formula, symmetry, case, functional, result
ScHf4Rh5, P4/mmm, -, r2SCAN meta-GGA, unit-cell edge length a 3.264 Å; unit-cell parameter c 16.10 Å; density 12.33 g/cm3; average nearest-neighbor distance ⟨dNN⟩ 2.803 Å; shortest nearest-neighbor distance 2.781 Å
Bi2PbTeSe3, "P2/m, no. 10", -, r2SCAN+rVV10, electron band mass 0.15 mₑ
ZrTe2(001), "C2/m, no. 12", 14.5 Å thick film, DFT (PBEsol), average DOS within approximately ±0.2 eV of the Fermi level 0.391 states/eV per atom
Au14MnGe, "Amm2, no. 38", "neutral vacant gold site (Va_Au) (site 4 of 7), simulation box of 32 atoms", PBEsol+DMFT, largest long-lived d-shell local moment in the paramagnetic state 3.869 μB; instantaneous d-shell moment (maximum over sites) 3.959 μB
Ga2Ca2Sr, "I4/mmm, no. 139", "lanthanum incorporated on the strontium sublattice (La_Sr), 1 out of 5", HSE06 hybrid DFT, average DOS within approximately ±0.4 eV of the Fermi level 0.668 states/eV per atom
Ti6Al2C, -, "(111) film, about 14 Å thick (on the ordered crystal's own axes), with In for the outermost Al", DFT (PBEsol), calculated band gap 0.00 eV
Sc3Co2Ga, P4/mmm, "neutral Sc vacancy (13-fold site), 24-atom cell, from the pure elements", DFT (PBEsol), defect formation enthalpy ΔHf 2.74 eV
Cu2Al5, -, "(101) film, about 8 Å thick", r2SCAN meta-GGA, work function φ 4.08 eV